Calculated properties

| Crystal | Functional | Electron barrier from the lower sheet into the upper [eV] |
|---|---|---|
| monolayer InOCl stacked on monolayer In2Se3-oct | r²SCAN+rVV10 with HSE06 band edges | 0.928 |